Simulation summary

r2SCAN molecular dynamics gives one impact of a neutral 25 eV Ar atom on reconstructed F-terminated amorphous Al2O3 (incidence 0° from the normal, target 0.1 Å from the outermost atom, F, straight path 0.07 Å from F elevated 1.3 Å above the top and 0.98 Å from Al at the top, T_slab = 0 K) (remark: one trajectory, not a mean; a learned potential made the glass) a kinetic energy of the atoms remaining in or on the target in the last MD frame (325 fs) of 6.50 eV, a net potential energy gained by the end of the 325 fs simulation of 8.68 eV and an energy dissipated by the damping representing the surrounding solid by the end of the 325 fs run of 8.90 eV.
r2SCAN+rVV10 gives the band of the wag of H bonded to Hf and Si (mixed with the bend of OH bonded to two Hf; the lower in wavenumber of 2 such; one mode per cell) at the reacting site after the step O-H* + SiH3(NSi2H6) → O-SiH3* + disilazane on hydroxylated m-HfO2(-111) with 2.3 terminal and 2.3 bridging OH groups per nm² (A_cell = 1.3 nm²) (remark: the product may have lower forms) a share of the assigned vibration in the band of 44 %.
DFT-HSE06 gives N_O-H complex near the a-Al2O3/a-InGa3Zn2O8 interface (distance from interface 1 into the amorphous InGa3Zn2O8: 2.5 Å) (remark: one site in one model; includes a wider rearrangement of the stack; an unsure charge correction; the passivant doesn't stay bonded at the defect; not checked against measurements) a ΔE of the passivation reaction with H2 molecules as reference, EF = midgap of a-InGa3Zn2O8 (ΔE < 0 exothermic) of -1.93 eV.
DFT-PBEsol predicts that the band of the symmetric Ge-H stretch of GeH2 bonded to Ge (one mode per cell) at the reacting site after the step Ge2H6(g) → Ge2H5* + H* (at neighbouring atoms of two dimers in one row (bare Si and bare Ge)) on clean, 2×1-reconstructed (001) face of silicon (A_cell = 2.4 nm²) (remark: the product may have lower forms) has an average length of the bonds undergoing the stretching vibration of 1.534 angstrom.
DFT-r2SCAN gives VN [Fm-3m] (under [111] uniaxial tensile stress) (remark: in r2SCAN the structure is unstable, or nearly so, even before it's strained) a [1-10] lateral strain at a longitudinal tensile strain of 45% of -8.8 %, a [1-10] lateral strain at a longitudinal tensile strain of 47.5% of -9.2 %, a [1-10] lateral strain at a longitudinal tensile strain of 50% of -9.4 %, a [1-10] lateral strain at a longitudinal tensile strain of 52.5% of -9.6 %, a [1-10] lateral strain at a longitudinal tensile strain of 55% of -9.8 % and a [1-10] lateral strain at a longitudinal tensile strain of 57.5% of -10.0 %.
RPBE ΔSCF on r2SCAN+rVV10 geometries predicts that a surface Si atom (bonded to 3 Co and 3 Si, and to Cl of the adsorbate; 0.1 Å below the adsorbate-free surface's top heavy atom; one of 3 alike) beside reacted SnCl4 (split into Cl2Sn (on Co and Si) and 2 × Cl (on Co and Si)) on clean CoSi2(111) with the surface stacking sequence Si/Co/Si (surface coverage 0.91 nm⁻²) (remark: its lab check passed, but had no case like this; other products may be lower) has a binding energy of the Si 2p3/2 photoemission line (zero at the Fermi level, calibrated using one measured line) of 99.75 eV and a binding energy offset of the silicon 2p3/2 photoemission peak from the substrate's own peak of 0.25 eV.
binary-encounter-Bethe (BEB) theory on Hartree-Fock orbitals with an ωB97M-V threshold predicts that gaseous Ga(vinyl)3 (name: trivinylgallium) (remark: not checked against measurements) has a total electron-impact ionization cross section Q_ion(10 eV) of 0.0714 Å² and a total electron-impact ionization cross section Q_ion(12 eV) of 1.39 Å².
DD-PBE0 gives chlorine substituting for oxygen in amorphous indium zinc oxide with In:Zn = 1:2 (on a host O site, original nearest neighbours Zn (1.96 Å), Zn (2.03 Å), In (2.06 Å) and In (2.46 Å)) (remark: a learned potential made the glass; not checked against measurements; one site in one model; includes a lasting rearrangement of the glass) an O vacancy filling energy relative to ½Cl2 (q = 0 empty, q = +1 filled, EF at the CBM, negative if exothermic) of -1.21 eV.
DFT-PBEsol gives F diffusion along the Σ5(210)[001] symmetric tilt GB in bcc Mo (remark: the same calculation in r2SCAN missed its lab check) an energy of substitutional F relative to the lowest-energy F configuration there of 0.00 eV and an interstitial fluorine energy relative to the most stable fluorine state there of 0.06 eV.
HSE06 at r2SCAN's lattice predicts that a pair made of O replacing P and Si replacing In in zinc-blende InP (charge +2, Cs symmetry, local vibrational mode: the 2nd highest of 7 found about its light atoms, an asymmetric P-Si-P stretch) (remark: the defect has a further local mode, which wasn't calculated) has a harmonic mode frequency ω (64-site supercell, Brillouin zone sampled at one point) of 434 cm^-1.
DFT-r2SCAN predicts that an added Al atom in WSi2 [I4/mmm] (having taken the site of one Si, which it pushed off) has a local magnetic moment on Al of 0 Bohr magnetons, an Ω_rel of 20.8 Å^3, a d_min(Al-Si) of 2.49 angstrom and a d_min(Al-W) of 2.59 angstrom.
r2SCAN ΔSCF on r2SCAN+rVV10 geometries gives a surface Ti atom (bonded to 6 O; 1.6 Å below the adsorbate-free surface's top heavy atom) beside intact adsorbed HfCl4 on hydroxylated anatase TiO2(001) at a terminal OH coverage of 4.7 nm⁻² (surface coverage 0.78 nm⁻²) (remark: its lab check passed, but had no case like this; the real surface's full reconstruction is left out; less sure for a transition metal in a compound) an initial-state Ti 2p3/2 chemical shift referenced to the substrate signal of 0.21 eV.
RPBE on r2SCAN geometries gives dissolved Mn in ZrB2 [P6/mmm] (rich limits set by the pure elements or spontaneous vacancies, ignoring other compounds) (remark: not checked against measurements; may not be converged with the cell's size; this route is in doubt) a Q_int (equilibrium, Zr-rich, from the most stable site) of 5.94 eV and a Q_int (equilibrium, B-rich, from the most stable site) of 8.93 eV.
DFT-r2SCAN predicts that a Li substitutional in Zr [P63/mmc] (remark: not checked against measurements) has a solution energy of Li relative to bulk Li of 0.77 eV.
PBEsol ΔSCF on r2SCAN+rVV10 geometries gives a Si atom (bonded to 3 C and Cl) of intact adsorbed SiMe3Cl on bare zinc-blende ZnS(110) (surface coverage 0.82 nm⁻²) (remark: its lab check passed, but had no case like this) a Si 2p3/2 binding energy (referenced to the vacuum level of the adsorbate-free surface, calibrated to one measured line) of 106.82 eV.
HSE06 ΔSCF on r2SCAN+rVV10 geometries gives a surface In atom (bonded to 4 O and F, and to Cl of the adsorbate; 1.2 Å below the adsorbate-free surface's top heavy atom) beside reacted SiMe3Cl (split into C3H9FSi (with F from the slab, with no bond to the surface) and Cl (on In)) on fluorinated bixbyite In2O3(111), with 3.4 bridging F per nm² (coverage 0.56 per nm²) (remark: its lab check passed, but had no case like this; other products may be lower) a binding energy offset of the indium 3d5/2 photoemission peak from the substrate's own peak of 0.57 eV.